Task: estimate the r2SCAN meta-GGA result for Li2SiSeS2 [Cc] (remark: doubtful).
Answer: conduction-band effective mass 0.92 mₑ